freestanding Hf0.5Zr0.5O2 membrane with (112) faces and 8 cation layers, derived from the tetragonal P42/nmc polymorph, indexed with a = 3.6 Å, b = 3.6 Å, c = 5.2 Å, alternating Hf/Zr layers, coverage of 2 H2O per 37 Å² surface cell on each side by r²SCAN+rVV10 (remark: this method missed its lab check; it may have no barrier to the lower form; rough, as the bare film leaves this phase; only metastable) => mean H2O uptake energy per molecule, relative to the adsorbate-free film (negative if downhill) -1.637 eV
freestanding polar orthorhombic (Pmn2_1) HfO2 (011) slab with 5 cation layers, indexed on a 3.4 × 5.1 × 3.8 Å cell, 1×2 cell, with 1 × (O²⁻ added on the positive face and O²⁻ taken off on the negative face) per 87 Å² cell by one-shot HSE06 on r²SCAN+rVV10 orbitals and geometries (remark: not checked against measurements; includes the effect of the field from its faces' net charge; it may have no barrier to the lower form; rough, as the bare film leaves this phase; only metastable) => reaction energy per pair of charges placed on the surfaces, relative to the clean slab (negative if favourable) 4.895 eV
a free-standing (011) film of 8 cation layers cut from polar orthorhombic (Pca21) ZrO2, polar axis c, in-plane lattice relaxed, with areas as cut, with 1 × (OH⁻ added on the positive face and H⁺ added on the negative face) per 38 Å² cell by PBEsol on r²SCAN+rVV10 geometries (remark: not checked against measurements; rough, as the bare film leaves this phase) => H2O adsorption energy per pair of charges placed on the faces, relative to the clean slab (negative if exothermic) 0.590 eV